{"compound": "cubic InN", "system": "P-on-In substitution, sublattice concentration 1/16", "method": "HSE12", "calculated widest band gap in the vicinity of the Fermi level [eV]": 0.561, "calculated ε(lowest unoccupied) − ε(highest occupied) [eV]": 0.000, "observed": "undoped InN (zincblende, F-43m): band gap 0.61 eV (direct)"}